A neutral vacancy on the iron sublattice in ZrFeRhGa [No. 216] (32-atom cell, from the pure elements) was studied in DFT-r2SCAN, where its defect formation energy equals -0.18 eV.